First-principles data

We ran PBE+D3(BJ) on ordered WS1.25Se0.75 (P3m1) (biaxial ε∥ = -0.5%, (0001) plane) and found that its out-of-plane strain normal to (0001) is 0.183 %. We ran r²SCAN on K3Cu3As2 (R-3m) (biaxial ε∥ = -3%, (0001) plane) and found that its out-of-plane strain normal to (0001) is 2.255 %.